DFT results

formula; case; functional; remark; initial-state O 1s core-level shift (CLS) from the mean O binding energy in the defect-free film [eV]; O 1s binding energy shift in the initial-state approximation, relative to the same atom without the defect [eV]
melt-quenched amorphous InGaZnO4 (quench rate 270 K/ps); "O atom (bonded to 2 Ga and 1 Zn; 3.72 Å from the defect) at an O vacancy (charge +2; the missing O was bonded to 1 Ga and 2 Zn; nearest metals Zn at 2.2 Å, Zn at 2.4 Å, Ga at 2.5 Å, Ga at 2.7 Å and Ga at 2.7 Å)"; DFT (r2SCAN); "not checked against measurements; a learned potential made the glass; includes a lasting rearrangement of the glass; without the cell's charged background, about 0.2 eV higher per unit of positive charge; with the core hole its sign may differ"; 0.05; 0.07